Calculated properties

Calculations on Mg4MnSe5 (Cm) with r2SCAN+rVV10 yield an electric field gradient (EFG) Vzz at manganese nuclei of 0.21 ×10²¹ V/m², a ηQ(Mn) of 0.24, an abs(CQ) for Mn of 1.66 MHz and a highest nuclear quadrupole resonance frequency of manganese of 0.494 MHz.